Computed values

crystal  space group  case  method  result
Na2Al2As3  P2_1/c  +2.4% biaxial strain in the (010) plane, other dimensions held  DFT (PBEsol)  energy relative to the unstrained cell 6.380 meV/atom; mean in-plane stress, positive in tension 1.772 GPa
LaZn2GaAl  Imm2  +1% biaxial strain in the (001) plane  MACE-MPA-0 (machine-learned potential)  energy relative to the unstrained cell 1.192 meV/atom; mean in-plane stress, positive in tension 0.941 GPa
Sc4SeTe2  R-3m  -1% biaxial strain in the (11-20) plane  PET-OMat-S (machine-learned potential)  energy relative to the unstrained cell 1.872 meV/atom; mean in-plane stress, positive in tension -1.230 GPa
SnGe2SeTe2  Cm  +1.5% uniaxial strain along [010]  DFT (PBEsol)  energy relative to the unstrained cell 1.191 meV/atom; uniaxial stress, positive in tension 1.009 GPa
Sn4SiCGe4  P1  +1% biaxial strain in the (001) plane  GFN1-xTB (tight binding)  energy relative to the unstrained cell 1.663 meV/atom; mean in-plane stress, positive in tension 1.154 GPa
ordered PtGeTe0.5Se0.5  P2_1  +2% uniaxial strain along [010]  DFT (PBEsol)  energy relative to the unstrained cell 4.954 meV/atom; uniaxial stress, positive in tension 4.181 GPa
21H-silicon carbide  P3m1  +1.5% biaxial strain in the (0001) plane  EDIP (force field)  energy relative to the unstrained cell 7.216 meV/atom; mean in-plane stress, positive in tension 7.315 GPa
ordered GaI0.5Br0.5  C2/m  -0.8% biaxial strain in the (001) plane  PET-MAD-S 1.6+D3(BJ) (machine-learned potential)  energy relative to the unstrained cell 0.691 meV/atom; mean in-plane stress, positive in tension -0.414 GPa
ordered PbSe0.5S0.5  P4/mmm  +4.5% shear strain between [001] and [110]  DFT (PBEsol)  energy relative to the unstrained cell 3.032 meV/atom; shear stress 0.820 GPa
Pt4NiCu3  P4/mmm  +3% uniaxial strain along [100], other dimensions held  EAM (force field)  energy relative to the unstrained cell 8.840 meV/atom; uniaxial stress, positive in tension 7.365 GPa
lead sulfide  Amm2  +1% biaxial strain in the (001) plane  DFT (PBEsol)  energy relative to the unstrained cell 0.491 meV/atom; mean in-plane stress, positive in tension 0.316 GPa
LiCuZnHfS4  P222  +2% uniaxial strain along [010]  PET-MAD-S 1.6 (machine-learned potential)  energy relative to the unstrained cell 0.901 meV/atom; uniaxial stress, positive in tension 0.718 GPa
Cu3AgTiTe4  I222  -0.8% biaxial strain in the (001) plane  PET-OMAD-S (machine-learned potential)  energy relative to the unstrained cell 0.644 meV/atom; mean in-plane stress, positive in tension -0.538 GPa
PtTl2F6  P-3m1  -1.5% uniaxial strain along [1-100]  PET-OMat-S (machine-learned potential)  energy relative to the unstrained cell 0.287 meV/atom; uniaxial stress, positive in tension -0.314 GPa
rock-salt terbium monotelluride  -  -2% biaxial strain in the (110) plane  MACE-MPA-0 (machine-learned potential)  energy relative to the unstrained cell 7.125 meV/atom; mean in-plane stress, positive in tension -2.017 GPa
ordered AlP0.2As0.8  R-3m  +3.6% uniaxial strain along [0001], other dimensions held  GFN1-xTB (tight binding)  energy relative to the unstrained cell 7.739 meV/atom; uniaxial stress, positive in tension 3.831 GPa